Computed values

compound & space group & system & theory & result \\
\hline
AgAuIn2 intermetallic & P2_1/c & 2 + 2 superlattice & DFT (PBEsol) & heat of formation -0.13 eV/atom \\
MgHf2C & R-3m & - & DFT (PBEsol) & V/N 17.6 Å³ per atom \\